V_N–Cl pair near the Al2O3/Al0.25Ga0.75N(0001) heterointerface, 1.5 Å into the Al0.25Ga0.75N from interface 1, the Ga face, (0001), of Al0.25Ga0.75N against Al2O3 | DFT-HSE06 (remark: one site in one model) | spin-only total magnetic moment of the supercell, charge state +1 1 μ_B | shortest bond length of the Cl atom, to Al, charge state +1 2.313 angstrom | IAO charge on the chlorine atom (q = +1) 0.03 e | Hirshfeld spin moment of the Ga atom carrying the most spin, charge state +1 0.39 μ_B
Ga dangling bond (backed by two As and one O) with added OH near the interface of Al2O3 on Ga-terminated GaAs(001), 0.7 Å into the GaAs from interface 1, the upper cation-terminated (001) face of GaAs against Al2O3 | DFT-HSE06 (remark: one site in one model; the passivant also bonds to other atoms; its depth differs with its charge) | spin-only total magnetic moment of the supercell, charge state 0 0.00 μ_B
O vacancy near the interface of amorphous Al2O3 on monolayer MoS2, 5.2 Å into the amorphous Al2O3 from interface 1, at a site bonded to 3 Al | HSE06+D3(BJ) (remark: one site in one model) | spin-only total magnetic moment of the supercell, charge state +2 0.00 μ_B | shortest Al-Al distance across the vacancy in charge state +2 2.74 angstrom
extra F atom at the dangling bond of a C atom bound to three Si atoms near the interface in model 2 of SiO2 on the (0001) and (000-1) faces of 4H-SiC, 1.0 Å into the 4H-SiC from interface 2, the C face, (000-1), of 4H-SiC against SiO2 | DFT-HSE06 (remark: one site in one model) | spin-only total magnetic moment of the supercell, charge state 0 0.00 μ_B | shortest bond length of the F atom, to C, charge state 0 1.424 angstrom | IAO charge on the fluorine atom (q = 0) -0.31 e
one Br atom on a suspended h-BN monolayer with a six-atom vacancy formed by removing one ring, where it lands | HSE06-D3(BJ) on r2SCAN+rVV10 geometries | total m_spin 1 μ_B | calculated electronic bandgap at the Gamma point (periodic sheet, 66 atoms) 2.08 eV
As dangling bond (backed by one Al, one Ga and one In) with added SH near the interface of Al2O3 on As-terminated In0.5Ga0.5As(001), 1.1 Å into the In0.5Ga0.5As from interface 1, the upper As-terminated (001) face of In0.5Ga0.5As against Al2O3 | DFT-HSE06 (remark: one site in one model; the passivant doesn't stay bonded at the defect; the defect moves or rebonds away from this site) | spin-only total magnetic moment of the supercell, charge state 0 0.00 μ_B
defect complex of Sn_Ga and H near the interface of amorphous HfO2 on amorphous InGa3Zn2O8, 1.2 Å into the amorphous InGa3Zn2O8 from interface 1 | DFT-HSE06 (remark: one site in one model) | spin-only total magnetic moment of the supercell, charge state +2 0.00 μ_B
V_Al near the interfaces of Si3N4 on polar-terminated Al0.25Ga0.75N, 5.8 Å into the Al0.25Ga0.75N from interface 1, the metal face, (0001), of Al0.25Ga0.75N against Si3N4, at a site bonded to 4 N | DFT-HSE06 (remark: one site in one model) | spin-only total magnetic moment of the supercell, charge state -2 1 μ_B | shortest N-N distance across the vacancy in charge state -2 3.55 angstrom | Hirshfeld spin moment of the N atom carrying the most spin, charge state -2 0.73 μ_B
an extra Y atom in hydrogenated amorphous silicon, with 10% H, charge +3, mean over cells' lowest sites | DFT-r2SCAN (remark: a learned potential made the glass) | N↑ − N↓ 0.0 μ_B
one CO molecule on free-standing monolayer 1H-MoS2, vacancy of one Mo plus all six S neighbours, in its physisorption well | HSE06-D3(BJ) on r2SCAN+rVV10 geometries (remark: the molecule can also react with the sheet) | total m_spin 6 μ_B | size of the largest atomic magnetic moment antiparallel to the main moment, integrated over its PAW sphere 0.24 μ_B | largest local magnetic moment (magnitude, within the PAW sphere) 1.12 μ_B | calculated electronic bandgap at the Gamma point (periodic sheet, 74 atoms) 0.67 eV
freestanding 1T-HfSe2 monolayer with one N adatom | DFT-HSE06 (remark: the same atoms are lower as another defect; such sites, shapes and spins missed their lab check) | net magnetic moment from spin at q = +1 0.0 μ_B | N–Se bond length to the nearest neighbor (q = +1) 1.90 angstrom | height of the N atom above the outermost atomic plane (q = +1) 0.26 angstrom | N Bader charge, charge state +1 -1.15 e | net magnetic moment from spin at q = 0 1 μ_B | N–Se bond length to the nearest neighbor (q = 0) 1.82 angstrom
N on Si's site near the interface of pseudomorphic Si0.75Ge0.25 on Si(001), 3.7 Å into the Si from interface 1, at a site bonded to 4 Si | DFT-HSE06 (remark: one site in one model) | spin-only total magnetic moment of the supercell, charge state -1 0.00 μ_B | shortest bond length of the N atom, to Si, charge state -1 1.817 angstrom | IAO charge on the nitrogen atom (q = -1) -0.99 e
atomic Sn incorporated interstitially in silicon-rich a-SiN:H ([H] = 13 at.%), charge +4, mean over cells' lowest sites | DFT-r2SCAN (remark: the glass is a bond-switching model; charge or spin leaves the guest in some cells) | N↑ − N↓ 0.0 μ_B
missing O atom near the interface of amorphous ZrO2 with amorphous SiO2, 0.6 Å into the amorphous ZrO2 from interface 2, at a site bonded to 1 Si + 2 Zr | DFT-HSE06 (remark: one site in one model) | spin-only total magnetic moment of the supercell, charge state -1 1 μ_B | closest Si···Zr approach across the vacancy at charge state -1 3.10 angstrom | Hirshfeld spin moment of the Zr atom carrying the most spin, charge state -1 0.42 μ_B
S vacancy decorated with 2 F atoms in the interfacial region of amorphous HfO2 on monolayer WS2, 1.5 Å into the monolayer WS2 from interface 1 | HSE06+D3(BJ) (remark: one site in one model) | spin-only total magnetic moment of the supercell, charge state -3 1 μ_B | Hirshfeld spin moment of the W atom carrying the most spin, charge state -3 0.23 μ_B
an O vacancy with added F near the interface of monoclinic HfO2(001) on amorphous SiO2, 5.9 Å into the monoclinic HfO2 from interface 1 | DFT-HSE06 (remark: one site in one model) | spin-only total magnetic moment of the supercell, charge state -1 0.00 μ_B | shortest bond length of the F atom, to Hf, charge state -1 2.188 angstrom | IAO charge on the fluorine atom (q = -1) -0.48 e
Ge dangling bond (backed by three O) with Sb in place of the Ge near the interface of GeO2 on Ge(001), 3.6 Å into the amorphous GeO2 from interface 2 | DFT-HSE06 (remark: one site in one model) | spin-only total magnetic moment of the supercell, charge state 0 0.00 μ_B | shortest bond length of the Sb atom, to O, charge state 0 1.930 angstrom | IAO charge on the antimony atom (q = 0) 1.53 e
V_O–F complex near the a-SiO2/1L-MoS2 interface, 1.8 Å into the amorphous SiO2 from interface 1 | HSE06+D3(BJ) (remark: one site in one model) | spin-only total magnetic moment of the supercell, charge state +1 0.00 μ_B | shortest bond length of the F atom, to Si, charge state +1 1.579 angstrom | IAO charge on the fluorine atom (q = +1) -0.55 e
near-interface In_As in the HfO2/In-terminated InAs(001) system, 1.1 Å into the InAs from interface 2, the lower cation-terminated (001) face of InAs against HfO2, at a site bonded to 4 In | DFT-HSE06 (remark: one site in one model) | spin-only total magnetic moment of the supercell, charge state -1 1 μ_B | nearest-neighbor distance of the In atom, to In, charge state -1 2.715 angstrom | IAO charge on the indium atom (q = -1) -0.29 e | Hirshfeld spin moment of the In atom carrying the most spin, charge state -1 0.27 μ_B
a Ga vacancy near the interface of SiO2 on the polar faces of GaN, 0.6 Å into the GaN from interface 1, the Ga face, (0001), of GaN against SiO2, at a site bonded to 3 N + 1 O | DFT-HSE06 (remark: one site in one model; the carrier is trapped on other atoms nearby) | spin-only total magnetic moment of the supercell, charge state +2 1 μ_B | shortest N-N distance across the vacancy in charge state +2 1.09 angstrom | Hirshfeld spin moment of the Ga atom carrying the most spin, charge state +2 0.27 μ_B
defect complex of C_O and H near the interface of amorphous Al2O3 on amorphous InGaZn4O7, 1.9 Å into the amorphous InGaZn4O7 from interface 1 | DFT-HSE06 (remark: one site in one model; the passivant doesn't stay bonded at the defect) | spin-only total magnetic moment of the supercell, charge state 0 1 μ_B | Hirshfeld spin moment of the C atom carrying the most spin, charge state 0 0.57 μ_B
gallium vacancy near the interface of SiO2 with the two polar faces of Al0.25Ga0.75N, 0.8 Å into the Al0.25Ga0.75N from interface 1, the metal face, (0001), of Al0.25Ga0.75N against SiO2, at a site bonded to 3 N + 1 O | DFT-HSE06 (remark: one site in one model) | spin-only total magnetic moment of the supercell, charge state +1 2 μ_B | shortest N-N distance across the vacancy in charge state +1 1.26 angstrom | Hirshfeld spin moment of the N atom carrying the most spin, charge state +1 0.98 μ_B
interface-adjacent O vacancy for o-Hf0.5Zr0.5O2(100) on a-Al2O3, 2.1 Å into the orthorhombic Hf0.5Zr0.5O2 from interface 1, at a site bonded to 2 Hf + 1 Zr | DFT-HSE06 (remark: one site in one model) | spin-only total magnetic moment of the supercell, charge state +2 0.00 μ_B | closest Zr···Hf approach across the vacancy at charge state +2 3.83 angstrom
near-interfacial H_i defect in an a-ZrO2/a-Al2O3 stack, 0.3 Å into the amorphous Al2O3 from interface 2, bonded to 1 O at charge +1, bonded to 2 Zr at charge -1 | DFT-HSE06 (remark: one site in one model; the H stays a proton, with its electrons on the stack's own atoms) | spin-only total magnetic moment of the supercell, charge state 0 1 μ_B | shortest bond length of the H atom, to O, charge state 0 0.965 angstrom | IAO charge on the hydrogen atom (q = 0) 0.37 e | Hirshfeld spin moment of the Zr atom carrying the most spin, charge state 0 0.38 μ_B